H_i near the o-HfO<sub>2</sub>(100)/a-SiO<sub>2</sub> interface, 4.0 Å inside o-HfO<sub>2</sub> from interface #2, 1 O neighbours at charge +1, 3 Hf neighbours at charge -1 by HSE06 (remark: one site in one model; a metastable level; the H stays a proton, with its electrons on the stack's own atoms; this method missed its lab check; includes rebonding) => frozen-geometry -1 → 0 transition level above the valence-band top of orthorhombic HfO<sub>2</sub> 0.74 eV, Franck-Condon shift in the final state of the -1 → 0 charge transition 2.02 eV, offset ΔQ of the potential energy minima in the configuration coordinate diagram, 0/-1 8.4 amu^½ Å